Calculations on vacancy-mediated Ni diffusion in hexagonal niobium(III) nitride (space group P-6m2, hexagonal) (replacing nitrogen, with a nitrogen-site vacancy as its partner) with PBEsol on r2SCAN geometries (remark: the same calculation in r2SCAN missed its lab check) yield an activation energy of diffusion at a fixed vacancy concentration of 1.68 eV.